{"formula": "Rb₂KTa₃O₉", "sg": "P3m1", "xc": "MACE-MPA-0 (machine-learned potential)", "G_Hill [GPa]": 41.91, "polycrystalline Young's modulus (Hill) [GPa]": 110.7, "single-crystal elastic constant C11 [GPa]": 216.0, "single-crystal elastic constant C12 [GPa]": 67.93, "single-crystal elastic constant C13 [GPa]": 34.89, "single-crystal elastic constant C33 [GPa]": 220.4}
{"formula": "Sc₆As₂SeS", "sg": "Pm", "xc": "SG4", "calculated electronic band gap [eV]": 0.0}
{"formula": "MoVS₃Te", "sg": "P6̄m2", "case": "neutral S vacancy (Vac_S) (site 3 of 3), 36-atom cell, from the pure elements", "xc": "HSE06+D3(BJ)", "remark": "doubtful: it includes the strain energy of another functional's geometry", "formation energy E_f [eV]": 2.0}
{"formula": "NbVB", "sg": "I4/mmm", "case": "neutral B vacancy, 30-atom cell", "xc": "DFT (r2SCAN)", "average outward displacement of the defect's nearest neighbors [Å]": 0.034, "largest atomic shift in the host crystal [Å]": 0.067}
{"formula": "MgBi₄O₈", "sg": "P1̄", "case": "N substituting for O (N_O) (next to 3 Bi), 1 in 16", "xc": "TM", "calculated largest spacing between adjacent energy levels near the Fermi level [eV]": 0.755, "calculated highest occupied to lowest unoccupied eigenvalue gap [eV]": 0.000}
{"formula": "YScPt2", "sg": "P21/m", "case": "Co substituting for Pt (10-fold site), 1 in 16", "xc": "hybrid DFT (HSE06)", "N(E) within ~0.4 eV of E_F [states/eV per atom]": 0.449}
{"formula": "Co₃Si(001) surface", "sg": "Cmcm", "case": "10.9 Å film", "xc": "BLYP", "remark": "doubtful", "spin polarization around the Fermi energy [%]": -32.86}
{"formula": "Fe₄PtNi₃", "sg": "R3m", "xc": "EAM (force field)", "V/N [Å3/atom]": 12}
{"formula": "Y2Pt3PdGe4", "sg": "P-4m2", "case": "neutral Pt vacancy (4-fold site), 30-atom cell", "xc": "DFT (r2SCAN)", "N(E) within ~0.4 eV of E_F [states/eV per atom]": 0.461}
{"formula": "TiMo₃S₂Se₆", "sg": "Cm", "case": "Cl substituting for S (Cl_S) (next to 1 Mo and 2 Ti), 1 in 4", "xc": "r2SCAN+D3(BJ)", "lattice parameter a [Å]": 26.17, "lattice parameter b [Å]": 3.295, "lattice constant c [Å]": 5.752, "⟨d⟩ from the doped site to its 3 NNs [Å]": 2.476, "per-atom volume change ΔV/V_0 [%]": 0.372}
{"formula": "MnCo₂InN", "sg": "P2/m", "case": "Sn substituting for In (Sn_In), 1 in 6", "xc": "PBEsol+DMFT", "remark": "not the ground state", "maximum long-time d-shell magnetic moment in the paramagnetic phase [μB]": 2.970, "maximum equal-time d-shell moment [μB]": 3.251}
{"formula": "MgTaN₂(101) surface", "sg": "I4₁/amd", "case": "7.7 Å film", "xc": "DFT (r2SCAN)", "surface energy σ [J/m2]": 2.4}
{"formula": "K₆H₄ClF", "sg": "C2/m", "xc": "hybrid DFT (HSE06)", "mean F–neighbor distance (6 nearest neighbors) [Å]": 2.814, "mean Cl–neighbor distance (6 nearest neighbors) [Å]": 3.024}
{"formula": "Ge6Se5S", "sg": "Imm2", "xc": "PET-MAD-S 1.6 (machine-learned potential)", "remark": "doubtful: it includes the strain energy of another functional's geometry", "heat of formation [eV atom⁻¹]": -0.1}
{"formula": "Li₂OsCl₆", "sg": "R3̄", "case": "ultrathin sheet, 2 layers", "xc": "DFT (LDA)", "work function Φ [eV]": 6.4}
{"formula": "MnFe₃Ni₂", "sg": "P4mm", "xc": "DFT (r2SCAN)", "remark": "doubtful: it relaxed to a cell whose proportions differ from the given one's by over 8%", "N(E) within ~0.2 eV of E_F [states/eV per atom]": 0.827, "spin polarization around the Fermi energy [%]": -68.09, "largest local magnetic moment (spin contribution) [μB]": 3.662}
{"formula": "YLuO₃(101̄1) surface", "sg": "R3̄", "case": "9.3 Å film", "xc": "r2SCAN+SOC", "VBM depth below vacuum [eV]": 4.8}
{"formula": "Cu₄Si(110) surface", "sg": "I4/m", "case": "7.9 Å film", "xc": "PET-OMat-S (machine-learned potential)", "surface energy σ [J/m2]": 1.6}
{"formula": "Zr₂AuAg", "sg": "P4/mmm", "xc": "hybrid DFT (HSE06)", "calculated electronic band gap [eV]": 0.0}
{"formula": "Ni₅Pt₃Sn₈", "sg": "C2/m", "xc": "PET-OMat-S (machine-learned potential)", "G_Hill [GPa]": 36.75, "polycrystalline Young's modulus (Hill) [GPa]": 99.75, "highest zone-center phonon frequency of the computed cell [1/cm]": 240.7, "E_mix (ref. PtSn and NiSn, both P63/mmc) [meV per atom]": 0.272, "VRH Poisson's ratio": 0.357, "v_L (polycrystal) [km s⁻¹]": 4.052}
{"formula": "B2 SmTl(110) surface", "case": "5.5 Å film", "xc": "DFT (PBEsol)", "work function Φ [eV]": 3.0}
{"formula": "PdNiGe₂(010) surface", "sg": "P2₁/m", "case": "7.0 Å film", "xc": "hybrid DFT (HSE06)", "work function Φ [eV]": 4.5}
{"formula": "CuNiAl₁₂", "sg": "R3̄", "xc": "MS2", "N(E) within ~0.4 eV of E_F [states/eV per atom]": 0.386}
{"formula": "GeSi₂", "sg": "Pmna", "case": "Al substituting for Si (Al_Si) (next to 4 Si), 1 in 16", "xc": "AM05", "remark": "doubtful: the k-points may have missed a band edge, or a crossing of bands", "calculated largest spacing between adjacent energy levels near the Fermi level [eV]": 0.437}